Simulation summary

B₂NP in R3m by r²SCAN => a 2.915 angstrom, cell length c 28.54 angstrom, mass density 3.158 g/cm3, mean nearest-neighbour (NN) spacing 1.688 angstrom, distance from nitrogen to the closest atom in its first coordination shell 1.537 angstrom, maximum first-shell bond length around nitrogen 1.757 angstrom